PET-OMat-S (machine-learned potential) predicts that half-Heusler GeHfPt has a lowest Γ-point phonon frequency excluding acoustic modes (imaginary reported as negative) of 161.1 1/cm, a κ_l,avg (300 K) of 13.91 W/m·K and an average κ_L at 300 K (isotopically pure) of 14.23 W/m·K.
MACE-MPA-0 (machine-learned potential) predicts that AgIrPt2 (Pmmm) has a lowest Γ-point phonon frequency excluding acoustic modes (imaginary reported as negative) of 76.06 1/cm.
DFT (PBEsol) gives BaO7Te2Zn (Ama2) (external pressure of 2.5 GPa) a lowest Γ-point phonon frequency excluding acoustic modes (imaginary reported as negative) of 58.80 1/cm, a relative permittivity ε_r (electronic contribution, averaged over directions) of 4.503 and a polarization-averaged long-wavelength refractive index of 2.122.
r2SCAN meta-GGA gives AsBBaS4 (C2/m) a lowest Γ-point phonon frequency excluding acoustic modes (imaginary reported as negative) of 32.30 1/cm, a relative permittivity ε_r (electronic contribution, averaged over directions) of 4.872 and a polarization-averaged long-wavelength refractive index of 2.207.
DFT (PBEsol) gives Na2CO3 (P63/mcm) a lowest Γ-point phonon frequency excluding acoustic modes (imaginary reported as negative) of 137.6 1/cm, a κ_l,avg (300 K) of 3.385 W/m·K, a lattice contribution to the thermal conductivity normal to the c axis at 300 K of 2.883 W/m·K, a c-axis lattice thermal conductivity at 300 K of 4.389 W/m·K and an average κ_L at 300 K (isotopically pure) of 3.412 W/m·K. In the lab, Na2CO3 (C2/m) shows a thermal conductivity of 2 W/(m K) and a thermal conductivity of 1.254 W/(m K) (solid).
r2SCAN meta-GGA gives BiKO2 (C2/c) (+2% equibiaxial strain in (010)) a lowest Γ-point phonon frequency excluding acoustic modes (imaginary reported as negative) of 67.90 1/cm, a relative permittivity ε_r (electronic contribution, averaged over directions) of 3.934 and a polarization-averaged long-wavelength refractive index of 1.984.
HSE06 hybrid DFT gives BaRhZn2 (R-3m) a lowest Γ-point phonon frequency excluding acoustic modes (imaginary reported as negative) of 46.49 1/cm.
optPBE-vdW gives MnAl (manganese aluminum) (Pm-3m) (+1.6% equibiaxial strain in (110)) a lowest Γ-point phonon frequency excluding acoustic modes (imaginary reported as negative) of 297.0 1/cm.
HSE06 hybrid DFT gives BiCoS (Pmn2_1) (+2.25% equibiaxial strain in (010)) a lowest Γ-point phonon frequency excluding acoustic modes (imaginary reported as negative) of 86.67 1/cm.
DFT (PBEsol) gives Ge2Mo3Zr (I4mm) a lowest Γ-point phonon frequency excluding acoustic modes (imaginary reported as negative) of 101.6 1/cm.
rVV10 predicts that In3N2 (R-3m) has a lowest Γ-point phonon frequency excluding acoustic modes (imaginary reported as negative) of 69.38 1/cm.
HSE06 hybrid DFT gives CuF2O2Sr2 (I4/mmm) a lowest Γ-point phonon frequency excluding acoustic modes (imaginary reported as negative) of -25.59 1/cm.
SevenNet-l3i5 (machine-learned potential) predicts that Fe3CoMn2 (P4/mmm) has a lowest Γ-point phonon frequency excluding acoustic modes (imaginary reported as negative) of 74.29 1/cm.
DFT (PBEsol) gives GeHgRb2Se4 (I-42m) (-1% equibiaxial strain in (100)) a lowest Γ-point phonon frequency excluding acoustic modes (imaginary reported as negative) of 34.12 1/cm, a relative permittivity ε_r (electronic contribution, averaged over directions) of 6.218 and a polarization-averaged long-wavelength refractive index of 2.494.
EAM (force field) gives Fe2NiPt5 (I4/mmm) a lowest Γ-point phonon frequency excluding acoustic modes (imaginary reported as negative) of 60.19 1/cm.
MACE-MPA-0 (machine-learned potential) predicts that Co3Si (Pm-3m) has a lowest Γ-point phonon frequency excluding acoustic modes (imaginary reported as negative) of 144.5 1/cm.